Simulation summary

BiAl(BO3)2 (R-3), temperature: 300 by self-consistent phonons (a learned potential corrected by r2SCAN, on DFT's structure as the potential relaxed it when warm) => lowest static frequency in the superlattice at 300 K by SCPH in a potential corrected to r2SCAN 60 cm⁻¹, static frequency of the softest mode that doubles the cell at 300 K by SCPH in a potential corrected to r2SCAN 60 cm⁻¹, static frequency of the lowest optical mode at Γ at 300 K by SCPH in a potential corrected to r2SCAN 117 cm⁻¹, static frequency of the lowest optical mode at Γ, if it's polar, at 300 K by SCPH in a potential corrected to r2SCAN 117 cm⁻¹, anharmonicity σ, with zero-point motion, at 300 K by SCPH in a potential corrected to r2SCAN 0.22, volume at 300 K by SCPH in a potential corrected to r2SCAN 10.29 Å³ per atom